First-principles data

Ta (Pm-3n) by hybrid DFT (HSE06) => electronic DOS in a window of about ±0.2 eV centered on the Fermi energy 0.345 states/eV per atom
SrAu4In2 (I4/mmm) by DFT (r2SCAN) => electronic DOS in a window of about ±0.2 eV centered on the Fermi energy 0.285 states/eV per atom
rhombohedral Sc2InO (R-3m, No. 166) by DFT (r2SCAN) => electronic DOS in a window of about ±0.2 eV centered on the Fermi energy 0.301 states/eV per atom, average Fermi velocity 5.038 10⁵ m/s
orthorhombic UCo2Ni2Sn (Imm2, No. 44) by BEEF-vdW (remark: doubtful: the average over energy may be far from the value at the Fermi level itself, and can even change the other way) => electronic DOS in a window of about ±0.2 eV centered on the Fermi energy 1.254 states/eV per atom
cubic Zn4As (Pm-3m, No. 221) by DFT (r2SCAN) => electronic DOS in a window of about ±0.2 eV centered on the Fermi energy 0.358 states/eV per atom
Pt3Cu4 (R3m), -2% biaxial strain in the (0001) plane by HSE12s => electronic DOS in a window of about ±0.2 eV centered on the Fermi energy 0.293 states/eV per atom
monoclinic Sc4SiGe3 (Cm, No. 8) by r²SCAN+D3(BJ)+SOC => electronic DOS in a window of about ±0.2 eV centered on the Fermi energy 0.468 states/eV per atom
rhombohedral Hf3Ru4Zn (R-3m, No. 166) by hybrid DFT (HSE06) => electronic DOS in a window of about ±0.2 eV centered on the Fermi energy 0.379 states/eV per atom